Computed values

Task: estimate the PBEsol result for FeCoNi6 (P4/mmm).
Answer: total magnetic moment per atom 1.04 μB/atom

Q: What does optB86b-vdW give for monoclinic TiCr<sub>2</sub>S<sub>6</sub> (C2/m) (uniaxially strained by +1.5% along [010])?
A: The total magnetic moment per atom is 0.48 μB/atom.